Sc2OBr2 [C2/m] | r2SCAN+rVV10 | electron mass within layers: 2.7 m_e | electron density of states mass: 2.9 m_e | effective density of conduction states at 300 K: 1.2e+20 per cm³ | distance to the next conduction band of its spin: 0.03 eV | distance to the conduction bottom of the other spin: 0.08 eV | hole mass: 2.3 m_e
Sr2PbI6 [C2/m] | r2SCAN+rVV10 | electron mass within layers: 0.52 m_e | electron density of states mass: 1.8 m_e | effective density of conduction states at 300 K: 5.8e+19 per cm³ | distance to the next conduction band: 0.68 eV | hole mass: 1.6 m_e | hole mass within layers: 1.5 m_e
beta-Al2Te3 | r2SCAN+rVV10 | electron mass within layers: 0.63 m_e | electron density of states mass: 2.8 m_e | effective density of conduction states at 300 K: 1.2e+20 per cm³ | distance to the next conduction band: 0.00 eV | hole mass: 1.6 m_e | hole mass within layers: 1.1 m_e
orthorhombic Br2 O1 Ru1 [Immm, No. 71] | r2SCAN+rVV10 | electron mass within layers: 0.36 m_e | electron density of states mass: 4.7 m_e | effective density of conduction states at 300 K: 2.5e+20 per cm³ | distance to the next conduction band of its spin: 0.00 eV | hole mass: 0.89 m_e | hole mass within layers: 0.69 m_e
BiPS4 [P21/c] | r2SCAN+rVV10 | electron mass within layers: 0.58 m_e | electron density of states mass: 1.5 m_e | effective density of conduction states at 300 K: 4.8e+19 per cm³ | distance to the next conduction band: 0.03 eV | hole mass: 3.5 m_e | hole mass within layers: 3.6 m_e
monoclinic C14H16MnN2O6 [P2_1/c, No. 14] | r2SCAN+rVV10 | electron mass within layers: 6.0 m_e | electron density of states mass: 3.7 m_e | effective density of conduction states at 300 K: 1.8e+20 per cm³ | distance to the next conduction band of its spin: 0.00 eV | distance to the conduction bottom of the other spin: 0.13 eV | hole mass within layers: 48 m_e
triclinic C6H8O4Zn [P-1, No. 2] | r2SCAN+rVV10 | electron mass within layers: 4.7 m_e | electron density of states mass: 4.8 m_e | effective density of conduction states at 300 K: 2.6e+20 per cm³ | distance to the next conduction band: 0.05 eV | hole mass: 5.8 m_e | hole mass within layers: 4.7 m_e
NaH2Cl3 [P21/m] | r2SCAN+rVV10 | electron mass within layers: 0.53 m_e | electron density of states mass: 0.53 m_e | effective density of conduction states at 300 K: 9.6e+18 per cm³ | distance to the next conduction band: 0.51 eV | hole mass: 2.9 m_e | hole mass within layers: 2.0 m_e
C6H4Cl2CuN2S [P21/m] | r2SCAN+rVV10 | electron mass within layers: 47 m_e | electron density of states mass: 16 m_e | effective density of conduction states at 300 K: 1.6e+21 per cm³ | distance to the next conduction band of its spin: 0.60 eV | hole mass: 2.8 m_e | hole mass within layers: 1.9 m_e
monoclinic Ni2 O7 Se2 [Cm, No. 8] | r2SCAN+U+rVV10 | electron mass within layers: 6.1 m_e | electron density of states mass: 6.9 m_e | effective density of conduction states at 300 K: 4.5e+20 per cm³ | distance to the next conduction band of its spin: 0.21 eV | hole mass: 6.3 m_e | hole mass within layers: 6.4 m_e
monoclinic C6H4N4O3Zn [P2_1/c, No. 14] | r2SCAN+rVV10 | electron mass within layers: 16 m_e | electron density of states mass: 9.8 m_e | effective density of conduction states at 300 K: 7.7e+20 per cm³ | distance to the next conduction band: 0.00 eV | hole mass: 12 m_e | hole mass within layers: 14 m_e
monoclinic H4 O6 Rb2 Te1 [C2/c, No. 15] | r2SCAN+rVV10 | electron mass within layers: 0.59 m_e | electron density of states mass: 0.55 m_e | effective density of conduction states at 300 K: 1e+19 per cm³ | distance to the next conduction band: 1.41 eV | hole density of states mass: 24 m_e | effective density of valence states at 300 K: 2.9e+21 per cm³